Simulation summary

Formula, Case, Method, Remark, Mixing enthalpy ΔH_mix with respect to GeSb2Se2Te2 and SnSb2Se2Te2 in the same 2D structure [meV per atom]
SnGe2Sb6Se6Te6, sheet, PBE, doubtful: the cell and its end members may not have kept one structure, -1.597